First-principles data

crystal, space group, system, theory, remark, result
"amorphous multicomponent oxide with In, Ga and Zn cations in a mole ratio of 5:1:6", -, "O atom (bonded to 1 In and 2 Zn; 3.64 Å from the defect) at interstitial H (charge -1; as a hydroxyl; nearest metals Zn at 2.5 Å, Zn at 2.6 Å, Ga at 2.6 Å, Zn at 2.7 Å and Zn at 3.0 Å)", HSE06 on r2SCAN geometries, "such values missed their lab check; a learned potential made the glass; it may ionize in a larger cell; metals trap two of the electrons, and in HSE06 such forms are almost never as stable as charge +1; includes a lasting rearrangement of the glass", quadrupole coupling C_Q of ¹⁷O 4.13 MHz
Mn substituting for Mo at the coincidence interface of tetragonal MoSi2(110) with β-Si3N4(0001), -, "one solute atom per 0.53 nm², matched at 3:1 surface cells, rotated by 29.9°, Si3N4 strained by 3.1% and 2.8%", RPBE, "the same calculation in r2SCAN missed its lab check; an idealized interface, with no sites tried inside the Si3N4; the fracture surfaces are metastable; includes a transfer of charge that parted faces wouldn't have", Rice-Wang change in the work of separation per solute atom (negative if embrittling) (solute on the Si3N4 fracture surface) 1.96 eV
interstitial-type O defect near the interface of a monoclinic ZrO₂(001) layer on non-crystalline SiO₂, -, "4.1 Å into the amorphous SiO2 from interface 1, bonded to 2 Si at charge 0, bonded to 2 Si at charge -2, Fermi level at the VBM of monoclinic ZrO2, against O2 molecules", r²SCAN, one site in one model; the defect moves or rebonds away from this site; not checked against measurements, formation energy (charge 0) 1.22 eV; formation energy (charge -1) 3.88 eV
hexafluoroacetylacetone (enol) adsorbed on α-cristobalite SiO2(101) with 4.9 F per nm², -, "coverage 0.61 per nm², intact", r2SCAN+rVV10, -, net Bader charge on the adsorbate 0.00 e; vacuum level shift on adsorption -0.26 eV
cubic Mo3 Si1, Pm3̄n, "Nb in solid solution, rich limits set by the pure elements or spontaneous vacancies, ignoring other compounds", r²SCAN, not checked against measurements, "equilibrium activation energy of diffusion as an interstitial, from its most stable site (Mo-rich) 9.46 eV; equilibrium activation energy of diffusion as an interstitial, from its most stable site (Si-rich) 9.90 eV"
C diffusion along the coincidence interface of Rh(111) with bcc Ta(110), -, "matched at 6:5 surface cells, rotated by 19.5°, Ta strained by -0.4% and -2.4%", GGA-PBEsol, "the same calculation in r2SCAN missed its lab check; an idealized interface; metastable, as the host can rebuild around the defect; the defect probably lies lower away from the interface", segregation energy from its most stable site in bulk Rh (negative if bound) -0.84 eV
GaAlAs₂ (P-4m2) at a substitutional Si doping level of 1.4×10²¹/cm³ (12.5% of Al positions), -, "ordered alloy, periodic array of neutral dopants, at the undoped r2SCAN lattice, no spin-orbit coupling", TASK on r2SCAN geometries, not checked against measurements, number of free electrons per dopant 1
cubic In₂O₃, -, "substitutional Ir on the In site, on the In site with 6 O neighbours at a mean 2.18 Å, net spin 3 μB at charge +3 and 2 μB at charge +2", r²SCAN, one charge would lose its carrier to a band; such values missed their lab check, emission width at 0 K (electron capture at charge +3) 0.36 eV
reaction Co(tmeda)Cl2* → Co(tmeda)Cl* + Cl* on Co/Si-terminated CoSi(100) precovered with 10.2 H per nm², -, "1.56 nm² cell, tmeda: tetramethylethylenediamine", RPBE//rev-vdW-DF2, the clean surface was searched harder than the layer; it binds differently on the clean surface; the top lies below the separated reactants or products, "energy of the transition state less that on the clean surface, both relative to the gas 1.81 eV"
"transition state 1 of the Si(OH)₂F-OSi(OH)₃ + HF₂⁻ reaction in water (Si–O scission, cluster model of SiO₂)", -, "no further explicit waters, etchant at 1 mol/L, associative path; at this point: Si-F forms", B3LYP-D4/C-PCM, -, Si-O distance (bond to the leaving group) 1.631 Å; magnitude of the imaginary frequency 165 cm-1; Si-F distance (forming bond) 2.155 Å; angle between the forming bond and the bond to the leaving group 86 degrees
monoclinic HfO2, P21/c, "Mg on Hf's site next to Ti on Hf's site, net spin 0 μB at charge 0 and 1 μB at charge -1, in a metastable form at charge -1", DD-r2SCAN, "one charge is never the lowest (negative U); from an extrapolated curve; such barriers missed their lab check, and real ones can be far lower", classical capture barrier from the configuration-coordinate curves (electron capture at charge 0) 0.42 eV
the gas-phase protolysis MoO2BrF + HF → MoO2F2 + HBr, -, -, PBE0-D3(BJ)//ωB97X-D3(BJ), the same calculation in ωB97M-V missed its lab check on activation energies, "activation enthalpy at 298 K (from separated reactants, singlet path) 41.7 kJ/mol"